First-principles data

With ωB97M-V//ωB97X-D3(BJ), we obtain for the WFCl4 + F channel of gas-phase WF2Cl4 dissociation (remark: not checked against measurements) a bond dissociation energy (BDE) at 0 K of 3.75 eV. Calculations on the ligand transfer F* + AlCl2(CH3) → Cl* + AlFCl(CH3), which hands Cl to a top Si atom (originally bonded to 3 O and 1 F) on α-cristobalite SiO2(101), θ(F) = 4.9 nm⁻² (1.63 nm² cell) with HSE06-D3(BJ)//r2SCAN+rVV10 (remark: r2SCAN+rVV10 missed its lab check on barriers; a higher saddle may lie on the way) yield an intrinsic activation energy (relative to the adsorbed reactant) of 0.89 eV, a TS energy relative to separated reactants of 0.20 eV, a reverse barrier from the adsorbed products of 0.21 eV and an overall activation barrier including product desorption (maximum energy increase from any state to a subsequent one) of 0.94 eV.